{"formula": "KBa2TlI6", "sg": "R3", "xc": "r2SCAN meta-GGA", "mean electron effective mass [m_e]": 1.26}
{"formula": "W2MoS5Se", "sg": "Cm", "xc": "r2SCAN+D3(BJ)", "remark": "doubtful", "mean electron effective mass [m_e]": 0.64}
{"formula": "NaLaTi2O6", "sg": "C2/m", "xc": "r2SCAN meta-GGA", "mean electron effective mass [m_e]": 1.92}
{"formula": "BaSe3", "sg": "Cmcm", "xc": "r2SCAN meta-GGA", "mean electron effective mass [m_e]": 0.27}
{"formula": "PbGe3Si2N8", "sg": "R-3m", "xc": "r2SCAN meta-GGA", "mean electron effective mass [m_e]": 0.29}
{"formula": "BaBSe3", "sg": "P1", "xc": "DFT (PBEsol)", "mean electron effective mass [m_e]": 0.94}
{"formula": "MgBi2S6", "sg": "C2/m", "xc": "MS0", "mean electron effective mass [m_e]": 0.50}
{"formula": "AgZn2AlTe4", "sg": "I-42m", "xc": "HISS", "mean electron effective mass [m_e]": 0.14}
{"formula": "ScTlSnBr6", "sg": "P312", "xc": "r2SCAN meta-GGA", "mean electron effective mass [m_e]": 2.99}
{"formula": "ZnPb4S2Te3", "sg": "R3m", "xc": "DFT (PBEsol)", "remark": "doubtful: the gap is so narrow that the bands may be inverted", "mean electron effective mass [m_e]": 0.71}
{"formula": "Pb3ZnSeTe3", "sg": "Amm2", "xc": "DFT (PBEsol)", "mean electron effective mass [m_e]": 0.17}
{"formula": "LiZrRhSi", "sg": "F-43m", "xc": "DFT-LDA", "mean electron effective mass [m_e]": 0.44}
{"formula": "In4GaP4As", "sg": "I-4m2", "xc": "DFT-LDA", "mean electron effective mass [m_e]": 0.03}
{"formula": "KCuS", "sg": "Pnma", "xc": "HSE06 hybrid DFT", "mean electron effective mass [m_e]": 0.57}
{"formula": "Na3TaSe3S", "sg": "Cm", "xc": "DFT (PBEsol)", "mean electron effective mass [m_e]": 0.98}
{"formula": "ScInPbCl6", "sg": "P312", "xc": "DFT-LDA", "remark": "doubtful: it relaxed to a cell whose proportions differ from the given one's by over 8%", "mean electron effective mass [m_e]": 2.60}
{"formula": "Al3InSi2O10", "sg": "Pnn2", "xc": "DFT (PBEsol)", "mean electron effective mass [m_e]": 0.41}
{"formula": "Ba4Tl3InP4", "sg": "Cm", "xc": "r2SCAN meta-GGA", "remark": "doubtful", "mean electron effective mass [m_e]": 1.00}
{"formula": "La3Au3Bi2SbH3", "sg": "R3", "xc": "r2SCAN meta-GGA", "mean electron effective mass [m_e]": 0.66}
{"formula": "Sr6Sb2AsBr3", "sg": "C2/m", "xc": "mTASK", "remark": "doubtful", "mean electron effective mass [m_e]": 0.46}
{"formula": "SrIn2P2", "sg": "R-3m", "xc": "r2SCAN+SOC", "mean electron effective mass [m_e]": 0.10}
{"formula": "ZnSnCl6", "sg": "R-3", "xc": "r2SCAN meta-GGA", "mean electron effective mass [m_e]": 0.55}
{"formula": "Li2TlInI4", "sg": "P2/m", "xc": "r2SCAN meta-GGA", "remark": "doubtful", "mean electron effective mass [m_e]": 0.40}
{"formula": "Al4PAsSb2", "sg": "R3m", "xc": "DFT (PBEsol)", "remark": "doubtful", "mean electron effective mass [m_e]": 0.17}
{"formula": "Mg3Zn2O5", "sg": "R-3m", "xc": "MS0", "mean electron effective mass [m_e]": 0.31}
{"formula": "MgTl2SiS4", "sg": "I-42m", "xc": "GLLB-SC", "mean electron effective mass [m_e]": 0.33}
{"formula": "NaLiSe", "sg": "F-43m", "xc": "HSE06 hybrid DFT", "mean electron effective mass [m_e]": 0.27}
{"formula": "Rb2K3LiO2Te", "sg": "Pmm2", "xc": "HSE06 hybrid DFT", "mean electron effective mass [m_e]": 0.43}
{"formula": "AsSeCl", "sg": "P3m1", "xc": "PBEsol+D3+SOC", "mean electron effective mass [m_e]": 0.28}
{"formula": "AcInS2", "sg": "P2_1/m", "xc": "DFT (PBEsol)", "remark": "doubtful", "mean electron effective mass [m_e]": 0.45}
{"formula": "PtMnS4", "sg": "P2/m", "xc": "HSE06 hybrid DFT", "remark": "not the ground state; doubtful: the gap is so narrow that the bands may be inverted", "mean electron effective mass [m_e]": 0.35}
{"formula": "BaBiAsO6", "sg": "P312", "xc": "r2SCAN meta-GGA", "mean electron effective mass [m_e]": 0.50}